Computed values

OH-functionalized amorphous SiO2 at 4.1 OH/nm², etch step (*O)3SiF + HCl(g) + NH3(g) → (*O)2SiClF + *OH + NH3(g) (HCl breaking the Si-O back bond, with NH3 as the proton's relay), cleavage of the 1.63 Å bond of the Si initially coordinated by F at 1.58 Å and O at 1.60, 1.61 and 1.63 Å, cell area 1.45 nm² by r2SCAN+rVV10 (remark: this method missed its lab check on barriers; a higher saddle may lie on the way; one patch of a glass that a learned potential made; one site of one small amorphous model; the reference surface relaxed to a lower form; the saddle covers only a later part of the step; the surface is metastable, as it has a lower form) => E(TS) − E(separated reactants) -0.21 eV